The (001) surface of orthorhombic Bi₂SSe₂ (Pnma, No. 62) (5.8 Å thick film) was studied in HISS (remark: doubtful: it includes the strain energy of another functional's geometry), where its surface energy γ equals 0.32 J m-2.
Within r²SCAN+D4, an O dopant on a F site in cubic Hg₃S₂F₂ (I2₁3, No. 199) (x_O = 25%) is found to have a total magnetic moment per cell of 1 μ_B and a largest single-site spin moment (m_max) of 0.629 μ_B.